LAK on r2SCAN geometries gives an O atom (bonded to 1 In, 1 Ga and 1 Zn; 3.76 Å from the defect) at interstitial H (charge -1; as a hydroxyl; nearest metals Zn at 2.5 Å, Ga at 2.7 Å, Zn at 2.7 Å, In at 2.8 Å and Zn at 2.8 Å) in amorphous InGaZnO4 (a-InGaZnO4) (remark: such values missed their lab check; a learned potential made the glass; metals trap two of the electrons, and in HSE06 such forms are almost never as stable as charge +1; includes a lasting rearrangement of the glass) a NQCC C_Q for ¹⁷O of 5.23 MHz.